Simulation summary

Within harmonic transition-state theory on r2SCAN+rVV10//rev-vdW-DF2, splitting of chemisorbed AlHF into adsorbed AlH and a fluorine adatom on Al-terminated NiAl(100) (remark: the same calculation in rev-vdW-DF2 missed its lab check on barriers) is found to have a 200 °C forward rate constant, log10(k/s⁻¹) of 6.6, a 300 °C forward rate constant, log10(k/s⁻¹) of 7.5, a 400 °C forward rate constant, log10(k/s⁻¹) of 8.2 and a log10 of the backward rate constant in site⁻¹ s⁻¹ at 300 °C and unit coverages of 5.0.
Within harmonic transition-state theory on r2SCAN+rVV10//rev-vdW-DF2, Zn(C2H5)2* → Zn(C2H5)* + C2H5* on Ni(111) (remark: the same calculation in rev-vdW-DF2 missed its lab check on barriers; it probably has a faster way to split; no saddle, as the path falls straight to the products) is found to have a 200 °C forward rate constant, log10(k/s⁻¹) of 11.3, a 300 °C forward rate constant, log10(k/s⁻¹) of 11.4, a 400 °C forward rate constant, log10(k/s⁻¹) of 11.5, a log10 of the backward rate constant in site⁻¹ s⁻¹ at 300 °C and unit coverages of 4.4 and a log10 of the reactive sticking coefficient at 300 °C of 0.0.
Within harmonic transition-state theory on r2SCAN+rVV10//rev-vdW-DF2, the reaction SiH3CH3* → SiH2CH3* + H* on Si-terminated C54-TiSi2(111) precovered with 4.4 CH3CH(CH3)O per nm² (1.36 nm² cell) (remark: the same calculation in rev-vdW-DF2 missed its lab check on clean surfaces' barriers; the surface itself rearranges; the layer rearranges into a lower form than its reference; an adsorbed state may be short-lived; the layer has a lower arrangement that the search missed; the saddle has no imaginary mode on a rigid slab; counts from the reactant's rearranged layer; the top may be too high, as its layer is in a higher form than the reactant's; the search may have missed a lower arrangement of the layer; may be too fast, as any rise to the separated fragments isn't counted; a reactant or product has no intact minimum) is found to have a 200 °C forward rate constant, log10(k/s⁻¹) of -2.7, a 300 °C forward rate constant, log10(k/s⁻¹) of -0.6 and a 400 °C forward rate constant, log10(k/s⁻¹) of 0.9.
Within harmonic transition-state theory on rev-vdW-DF2, the H abstraction step Ir(N,N′-dimethylacetamidinate)(CO)2* → Ir(CH3NC(CH3)NCH2)(CO)2* + H* on iridium(111) at an O precoverage of 7.4 nm⁻² (1.61 nm² cell, Me-amd: N,N'-dimethylacetamidinate) (remark: this method missed its lab check on clean surfaces' barriers; may be too fast, as any rise to the separated fragments isn't counted) is found to have a 200 °C forward rate constant, log10(k/s⁻¹) of 9.2, a 300 °C forward rate constant, log10(k/s⁻¹) of 10.2, a 400 °C forward rate constant, log10(k/s⁻¹) of 10.9 and a base-10 logarithm of the reaction probability per incident gas molecule at 300 °C, if not blocked by the layer of 0.0.
the reaction Co(CO)3(NO)* → Co(CO)2(NO)* + CO* on Co(0001) was studied in harmonic transition-state theory on optB88-vdW//rev-vdW-DF2 (remark: the same calculation in rev-vdW-DF2 missed its lab check on barriers; a ligand is bound by another atom than usual; the barrier may be far too high, as the top wasn't joined to the reactant; it probably has a faster way to split; no saddle, as the path falls straight to the products), where its 200 °C forward rate constant, log10(k/s⁻¹) equals 9.6, its 300 °C forward rate constant, log10(k/s⁻¹) equals 10.1, its 400 °C forward rate constant, log10(k/s⁻¹) equals 10.5 and its log10 of the backward rate constant in site⁻¹ s⁻¹ at 300 °C and unit coverages equals 7.5.
Within harmonic transition-state theory on RPBE//rev-vdW-DF2, the reaction SiH2Cl2* → SiHCl2* + H* on Si-terminated PtSi(011) (axes b < a < c) precovered with 6.3 Cl per nm² (1.58 nm² cell) (remark: the surface itself rearranges; the reactant is unbound in this method, so this means little) is found to have a 200 °C forward rate constant, log10(k/s⁻¹) of -7.3, a 300 °C forward rate constant, log10(k/s⁻¹) of -4.1 and a 400 °C forward rate constant, log10(k/s⁻¹) of -1.8.
Within harmonic transition-state theory on RPBE//rev-vdW-DF2, the reaction CH3OH* → CH3* + OH* on Ru(10-15) precovered with 2.2 tmm per nm² (1.35 nm² cell, tmm: trimethylenemethane) (remark: the layer rearranges into a lower form than its reference; the layer has a lower arrangement that the search missed; counts from the reactant's rearranged layer; the search may have missed a lower arrangement of the layer) is found to have a 200 °C forward rate constant, log10(k/s⁻¹) of -3.7, a 300 °C forward rate constant, log10(k/s⁻¹) of -0.9 and a 400 °C forward rate constant, log10(k/s⁻¹) of 1.1.
Within harmonic transition-state theory on RPBE//rev-vdW-DF2, MoO2I2* → MoOI2* + O* on Mo(110) already carrying 10.7 × 10¹⁴ CO/cm² (1.12 nm² cell) (remark: the layer rearranges into a higher form than its reference, and a lower one may exist; the saddle has no imaginary mode on a rigid slab; may be too fast, as any rise to the separated fragments isn't counted; the reactant is unbound in this method, so this means little) is found to have a 200 °C forward rate constant, log10(k/s⁻¹) of 4.9, a 300 °C forward rate constant, log10(k/s⁻¹) of 6.2 and a 400 °C forward rate constant, log10(k/s⁻¹) of 7.1.
Within harmonic transition-state theory on r2SCAN+rVV10//rev-vdW-DF2, the reaction CH3CH2OH* → CH3CH2O* + H* on Rh(111) precovered with 3.0 CH2CHCH2 per nm² (1.01 nm² cell) (remark: the same calculation in rev-vdW-DF2 missed its lab check on clean surfaces' barriers; the slab's lower magnetic state isn't used) is found to have a 200 °C forward rate constant, log10(k/s⁻¹) of 7.3, a 300 °C forward rate constant, log10(k/s⁻¹) of 8.1, a 400 °C forward rate constant, log10(k/s⁻¹) of 8.7 and a log10 of the backward rate constant in site⁻¹ s⁻¹ at 300 °C and unit coverages of 5.3.
the RuCl2(CO)3* → RuCl(CO)3* + Cl* step on Al-terminated RuAl(100) at a CH3CH(CH2)CH3 precoverage of 1.9 nm⁻² (1.07 nm² cell) was studied in harmonic transition-state theory on optB88-vdW//rev-vdW-DF2 (remark: the same calculation in rev-vdW-DF2 missed its lab check on clean surfaces' barriers; it may split as it lands; no saddle was found on the path; may be too fast, as any rise to the separated fragments isn't counted), where its 200 °C forward rate constant, log10(k/s⁻¹) equals 13.0, its 300 °C forward rate constant, log10(k/s⁻¹) equals 13.1 and its 400 °C forward rate constant, log10(k/s⁻¹) equals 13.1.
the bond scission step CCHCHCHC* → CCHCHCC* + H* on the Al/Co-terminated (110) facet of CoAl decorated with Al adatoms at 13.2 nm⁻² (0.91 nm² cell) was studied in harmonic transition-state theory on optB88-vdW//rev-vdW-DF2 (remark: the same calculation in rev-vdW-DF2 missed its lab check on clean surfaces' barriers; the surface itself rearranges), where its 200 °C forward rate constant, log10(k/s⁻¹) equals 0.2, its 300 °C forward rate constant, log10(k/s⁻¹) equals 2.5, its 400 °C forward rate constant, log10(k/s⁻¹) equals 4.2 and its log10 of the backward rate constant in site⁻¹ s⁻¹ at 300 °C and unit coverages equals 3.5.
Within harmonic transition-state theory on rev-vdW-DF2, MoO2I2* dissociation to MoO2I* and I* on Mo/Si-terminated t-MoSi2(110) (remark: this method missed its lab check on barriers; it probably has a faster way to split) is found to have a 200 °C forward rate constant, log10(k/s⁻¹) of 10.1, a 300 °C forward rate constant, log10(k/s⁻¹) of 10.5, a 400 °C forward rate constant, log10(k/s⁻¹) of 10.8, a log10 of the backward rate constant in site⁻¹ s⁻¹ at 300 °C and unit coverages of 11.3 and a log10 of the reactive sticking coefficient at 300 °C of 0.0.
the reaction CH3C(CH)NC(CH2)NC(CH2)CH2* → CH3C(C)NC(CH2)NC(CH2)CH2* + H* on Al/Cu-terminated η2-CuAl(001) (axes b < c < a) was studied in harmonic transition-state theory on rev-vdW-DF2 (remark: this method missed its lab check on barriers), where its 200 °C forward rate constant, log10(k/s⁻¹) equals -0.4, its 300 °C forward rate constant, log10(k/s⁻¹) equals 1.9, its 400 °C forward rate constant, log10(k/s⁻¹) equals 3.6 and its log10 of the backward rate constant in site⁻¹ s⁻¹ at 300 °C and unit coverages equals 5.2.
Within harmonic transition-state theory on rev-vdW-DF2, the TiSi(210) surface reaction Si2H6* → SiH3SiH2* + H* (Si-terminated slab, cell edges b < c < a) (remark: this method missed its lab check on barriers; an adsorbate has partly split; the barrier may be far too high, as the path may not begin at the reactant's lowest pose; no saddle, as the path falls straight to the products) is found to have a 200 °C forward rate constant, log10(k/s⁻¹) of 10.2, a 300 °C forward rate constant, log10(k/s⁻¹) of 10.7 and a 400 °C forward rate constant, log10(k/s⁻¹) of 11.0.
the reaction CoCp(CO)2* → CoCp(CO)* + CO* on Co/Si-terminated CoSi(100) precovered with 15.4 H per nm² (1.56 nm² cell) was studied in harmonic transition-state theory on optB88-vdW//rev-vdW-DF2 (remark: the same calculation in rev-vdW-DF2 missed its lab check on clean surfaces' barriers; the barrier may be too high, as the path starts above the reactants' lowest state; may be too fast, as any rise to the separated fragments isn't counted), where its 200 °C forward rate constant, log10(k/s⁻¹) equals 4.8, its 300 °C forward rate constant, log10(k/s⁻¹) equals 6.1, its 400 °C forward rate constant, log10(k/s⁻¹) equals 7.1 and its base-10 logarithm of the reaction probability per incident gas molecule at 300 °C, if not blocked by the layer equals -0.3.
Within harmonic transition-state theory on rev-vdW-DF2, the reaction Al(iPr-amd)(C2H5)* → Al(C2H5)* + iPr-amd* on Al/Cu-terminated θ-CuAl2(101) (iPr-amd: N,N'-diisopropylacetamidinate) (remark: this method missed its lab check on barriers; a much lower path may exist; DFT didn't follow the whole path) is found to have a 200 °C forward rate constant, log10(k/s⁻¹) of -0.5, a 300 °C forward rate constant, log10(k/s⁻¹) of 1.8, a 400 °C forward rate constant, log10(k/s⁻¹) of 3.4 and a log10 of the backward rate constant in site⁻¹ s⁻¹ at 300 °C and unit coverages of 3.9.
dissociation of adsorbed Zr(C2H5)Br3 into Zr(C2H4)Br3* and H* on Al-terminated ZrAl3(110) (D0₂₃ structure) was studied in harmonic transition-state theory on optB88-vdW//rev-vdW-DF2 (remark: the same calculation in rev-vdW-DF2 missed its lab check on barriers; the barrier may be too low, as DFT didn't follow the whole path), where its 200 °C forward rate constant, log10(k/s⁻¹) equals 6.5, its 300 °C forward rate constant, log10(k/s⁻¹) equals 7.7, its 400 °C forward rate constant, log10(k/s⁻¹) equals 8.5 and its log10 of the backward rate constant in site⁻¹ s⁻¹ at 300 °C and unit coverages equals 6.4.